When the second transition state in the aqueous cleavage of the Si-Sb bond of SiH2(OH)-SbH2 (a cluster model of antimony-doped silicon) by F⁻ (3 further explicit waters, etchant at 1 mol/L, associative path; at this point: Si-Sb breaks) is calculated with B3LYP-D4/C-PCM, the Si–Sb distance to the leaving group is 3.273 angstrom and the unsigned wavenumber of the imaginary mode is 50 cm-1.